DFT results

- Ba₂SiO₂S₂ (P2₁/m): MS2 calculated widest gap near the Fermi level 3.685 eV, calculated gap between filled and empty levels 3.685 eV
- Ga₆As₅Sb (Pm): HSE06 hybrid DFT calculated widest gap near the Fermi level 0.801 eV, calculated gap between filled and empty levels 0.801 eV
- BiSb2Te3 (P-3m1), N substituting for Te (next to 3 Sb), 1 in 18: HSE06+D3(BJ) calculated widest gap near the Fermi level 0.204 eV, calculated gap between filled and empty levels 0.000 eV
- Al₆GaP₄As₃ (Imm2), As_Al[0] center (next to 1 As and 3 P), simulation box of 28 atoms: HSE06 hybrid DFT calculated widest gap near the Fermi level 0.513 eV, calculated gap between filled and empty levels 0.513 eV
- tetragonal SiS₂, Li_Si center, 1-in-8 replacement: DFT-LDA calculated widest gap near the Fermi level 1.520 eV, calculated gap between filled and empty levels 0.375 eV
- Ta₂Ca₂O₇ (Fd3̄m), Ge_O center (next to 4 Ca), 1-in-28 replacement: HSE06 hybrid DFT calculated widest gap near the Fermi level 2.552 eV, calculated gap between filled and empty levels 0.776 eV, net spin moment of the cell 2 μB, largest spin moment on one atom 0.814 μB
- Ba₃SiO₅ (P4̄3m), V_O[0] center (4-fold site), simulation box of 36 atoms: evGW0@r2SCAN calculated widest gap near the Fermi level 3.872 eV, calculated gap between filled and empty levels 3.872 eV
- wurtzite-stannite CdCu₂SiS₄, Pt_Cd center, 1-in-4 replacement: r2SCAN+rVV10 calculated widest gap near the Fermi level 1.159 eV, calculated gap between filled and empty levels 0.000 eV; vs experiment: undoped CdCu2SiS4 (wurtz-stannite, Pmn21): band gap = 2.45 eV (300 K, indirect)
- ordered WS₁.₅Te₀.₅, freestanding sheet: r2SCAN meta-GGA calculated widest gap near the Fermi level 1.611 eV, calculated gap between filled and empty levels 1.611 eV
- Cd₄OF₆ (P4₂/nmc), V_F[0] center (site 1 of 2), simulation box of 44 atoms: r2SCAN+D3(BJ) calculated widest gap near the Fermi level 2.244 eV, calculated gap between filled and empty levels 0.000 eV
- ZnHgMg₂S₄ (R3m): r2SCAN+rVV10 calculated widest gap near the Fermi level 1.506 eV, calculated gap between filled and empty levels 1.506 eV
- CdK₂AsH (P2₁/m), V_H[0] center, simulation box of 30 atoms: BLYP+D3 (remark: doubtful) calculated widest gap near the Fermi level 0.510 eV
- AgAlGeSe4 (I-4), As substituting for Se, 1 in 20: HSE06 hybrid DFT calculated widest gap near the Fermi level 1.224 eV, calculated gap between filled and empty levels 1.224 eV, net spin moment of the cell 1 μB, largest spin moment on one atom 0.395 μB; vs experiment: undoped AgAlGeSe4 (phase not stated): band gap = 2.02 eV
- AlCuTe₂ (I4̄2d), Hf_Al center, 25% Hf-doped: GGA-PBEsol calculated widest gap near the Fermi level 0.741 eV, calculated gap between filled and empty levels 0.000 eV; vs experiment: undoped AlCuTe2 (I-42d): band gap = 2.06 eV (approximate)
- CdSiP₂ (I4̄2d), N_P center, 1-in-16 replacement: HSE06 hybrid DFT calculated widest gap near the Fermi level 1.797 eV, calculated gap between filled and empty levels 1.797 eV; vs experiment: undoped CdSiP2 (chalcopyrite, I-42d): band gap = 2.2 eV (298 K)
- Mo₂Nb₂O₁₁ (R3̄m): HSE06+D3(BJ) calculated widest gap near the Fermi level 3.533 eV, calculated gap between filled and empty levels 3.533 eV